Q: What does HISS give for a sheet of VSnS4 [Pmn21] (1 layer)?
A: The calculated band gap is 0.72 eV.

Task: estimate the rMS-RPBEl result for the (111) surface plane of cubic Pd3Ag [Pm-3m] (4.5 Å thin film).
Answer: calculated band gap 0.00 eV

Task: estimate the PBEsol result for the (010) surface plane of monoclinic Ir2MnTe6 [C2/m] (4.0 Å thin film).
Answer: calculated band gap 0.00 eV

Q: What does HISS give for the (001) surface plane of monoclinic PdGeBi [C2/m] (15.0 Å thin film)?
A: The calculated band gap is 0.00 eV.

Task: estimate the TASK result for Li2CaI4 [C2/m].
Answer: calculated band gap 5.53 eV

Task: estimate the LDA result for a (001)-oriented film of La2Au4Ag3 (~7 Å thick, indexed on the ordered crystal's axes).
Answer: calculated band gap 0.00 eV

Task: estimate the PBEsol result for tetragonal CuCd2AlSe4 [I-4].
Answer: calculated band gap 0.41 eV

Task: estimate the LDA result for a sheet of ZrPt2S6 [C2/m] (2 layers) (remark: doubtful: the cells may differ in a second way, such as a distortion that only some of them made, so their differences needn't come from the stated change).
Answer: calculated band gap 1.02 eV

Task: estimate the HSE06 result for the (110) surface of thortveitite-type Ca2As2O7 [C2/m] (16.6 Å film) (remark: doubtful: the cells may differ in a second way, such as a distortion that only some of them made, so their differences needn't come from the stated change).
Answer: calculated band gap 5.66 eV

Q: What does HSE06 give for the (100) surface of Cs2PbF2Cl2 [I4/mmm] (4.9 Å film)?
A: The calculated band gap is 5.26 eV.

Task: estimate the HSE06 result for the (100) surface plane of orthorhombic CsCuS [Cmcm] (5.3 Å thin film).
Answer: calculated band gap 2.22 eV

Q: What does HSE06 give for the (101) surface plane of tetragonal Sr2La4Sn3O2 [I4/mmm] (4.8 Å thin film)?
A: The calculated band gap is 0.22 eV.